According to PBEsol, InBi (space group P21/m) (4 + 4 superlattice) has a calculated band-gap energy of 0.00 eV.
According to PET-OMat-S (machine-learned potential), ordered Ta0.5Nb0.5Ir3 (space group P-3m1) (2:2 superlattice) has an atomic volume of 15.1 Å³/atom.
At the r²SCAN level, Ti4CrMoCo2 (space group Pmma) (2:2 superlattice) (remark: doubtful: it includes the strain energy of another functional's geometry) shows a heat of formation of -0.18 eV atom⁻¹.
At the r²SCAN level, Sc3InSe3S3 (space group R3) (2:2 superlattice) shows a heat of formation of -1.69 eV atom⁻¹.
According to r²SCAN, ordered Ta0.5Nb0.5Pd3 (space group Pmm2) (1:1 superlattice) has a mass per unit volume of 12.37 g/cm3, a mean nearest-neighbor separation of 2.748 angstrom, a lattice parameter a of 4.572 angstrom, a b-axis lattice constant of 5.502 angstrom, a lattice parameter c of 4.868 angstrom and an average distance between Nb and its 12 nearest neighbours of 2.786 angstrom.
According to rVV10, HfVSe4 (space group P-3m1) has a magnetic moment of 0.18 μ_B/atom.
According to PET-OMat-S (machine-learned potential), Sb3TeS (space group P2/m) (1:1 superlattice) has an isotropic shear modulus μ (Hill approximation) of 14.45 GPa, a polycrystalline Young's modulus (Hill) of 38.68 GPa, a Poisson's ratio from the Hill-averaged bulk and shear moduli of 0.338, a longitudinal sound speed in the polycrystalline material of 3.156 km/s, a transverse acoustic velocity v_T in polycrystalline form of 1.561 km/s and a θ_D from the mean sound velocity of 169.0 K.
At the HSE06+BSE level, RbO (space group Cmce) shows a binding energy of the first direct exciton of 2.281 eV.
At the PBEsol level, Mo2Fe3Co2Ni3 (space group Pm) (1 + 1 superlattice) shows a mean density of states in a window of roughly ±0.4 eV centred on E_F of 1.083 states/eV per atom, an electron spin polarization in an energy window around E_F of -22.67 % and a maximum site-projected spin moment of 2.176 μB.
At the r²SCAN level, BaSrCaIn2Sb4 (space group P21/m) (2:2 superlattice) shows a heat of formation of -0.86 eV atom⁻¹.
At the r²SCAN level, americium oxychloride (space group P4/nmm) shows a magnetic moment of 2.00 μ_B/atom.
At the r²SCAN level, NbMoIr2Co4 (space group Pm) (1:1 superlattice) shows a mean density of states in a window of roughly ±0.4 eV centred on E_F of 0.814 states/eV per atom.
According to r²SCAN, Cr2CN (space group C2/m) (2:2 superlattice) has a power reflection coefficient at 589 nm of 64.52 %, an optical constant n at 589 nm of 3.290, an extinction coefficient κ (λ = 589 nm) of 4.322, an optical constant n at 193 nm of 2.218 and an extinction coefficient κ (λ = 193 nm) of 2.334.
According to SOGGA, Ba2Mg2BiSbH2 (space group P21/m) (2:2 superlattice) (remark: doubtful) has a m_e* of 0.31 m_0.
According to HISS, ordered Ta0.5Nb0.5S2 (space group P-3m1) (4:4 superlattice) has a mean density of states in a window of roughly ±0.4 eV centred on E_F of 0.564 states/eV per atom.
At the r²SCAN level, ordered Sn0.5Si0.5O2 (space group I-4m2) (remark: doubtful) shows a hole conductivity effective mass (directional harmonic mean) of 2.651 m_0.